Computed values

* BiSbS2F2 (space group Pmn21): PBEsol+D3(BJ) (remark: doubtful: it includes the strain energy of another functional's geometry) energy relative to the composition-weighted average of BiSF and SbSF in their Pnma forms 4.172 meV per atom
* ordered Zr₃.₅Ti₀.₅CN (space group #44): DFT (LDA) (remark: doubtful: it includes the strain energy of another functional's geometry) energy relative to the composition-weighted average of Zr₄CN and Ti₄CN in their Cmmm forms 27.16 meV per atom
* RbSnAs (space group R3m): MACE-MPA-0 (machine-learned potential) cell volume per atom 33.7 A^3/atom
* PbZn₃Se₂Te₂ (space group #8): hybrid DFT (HSE06) computed band gap 1.62 eV
* In4Al3As2P5 (space group R3m): DFT-PBEsol elastic stiffness coefficient c13 39.60 GPa, elastic stiffness coefficient c33 135.9 GPa, elastic stiffness coefficient c44 30.38 GPa, isotropic Poisson ratio (VRH) 0.287, empirically estimated Vickers hardness 5.295 GPa, polycrystalline longitudinal sound velocity 5.292 km s⁻¹
* V₂Pt₃Zn (space group #123), +1.5% uniaxial strain parallel to [001]: DFT (LDA) near-Fermi-level density of states (DOS, window half-width ≈ 0.2 eV) 0.587 states/eV per atom, strain-induced change in total energy 2.584 meV per atom, σ (uniaxial, tension positive) 4.170 GPa
* NaInGa₂S₄ (space group #87): hybrid DFT (HSE06) cell volume per atom 24.1 A^3/atom
* Y2AuCu3 (space group P4mm): DFT-PBEsol (remark: without LO-TO splitting) highest optical phonon frequency at Γ 203 cm^-1